## gas-phase reaction SbI2 → SbI + I
PBE0-D3(BJ) results
d(Sb-I) to the leaving ligand in the reactant: 2.699 Å
total Wiberg-Mayer bond order to the dissociating ligand: 1.07
relaxed bond stiffness (inverse compliance) of the bond being cleaved: 152 N/m
total Bader charge of the departing ligand in the reactant complex: -0.34 e
electronic dissociation energy to unrelaxed fragments: 239 kJ mol⁻¹